Compound & Space group & Case & Functional & Remark & Result \\
\hline
Au(001) slab & Fm-3m & 16.3 Å film & DFT-PBEsol & - & avg. NN distance r$_{NN}$ 2.870 angstrom; film thickness t from the outermost nuclear positions 14.20 angstrom; shortest interatomic distance d$_{min}$ 2.857 angstrom \\
TiAsI & P3m1 & - & rev-vdW-DF2 & - & volume per atom 25 Å^3/atom \\
RuNbSb half-Heusler(110) slab & - & 10.9 Å film & DFT-r2SCAN & - & surface energy 2.0 J/m² \\
AlGaInScSe$_6$ & R3 & - & MS2 & doubtful: it includes the strain energy of another functional's geometry & enthalpy of mixing ΔH$_{mix}$ from the R3 end members In$_2$GaAlSe$_6$ and Sc$_2$GaAlSe$_6$ -0.368 meV per atom \\